Calculated properties

La at the Ga position (La(Ga)) in GaAs was studied in HSE06 (remark: this charge state isn't settled), where its d_min(La–As), q = +2 equals 2.86 angstrom, its magnitude of the La displacement from its lattice site for defect charge +2 equals 1.18 angstrom, its d_min(La–As), q = 0 equals 2.75 angstrom and its magnitude of the La displacement from its lattice site for defect charge 0 equals 1.10 angstrom.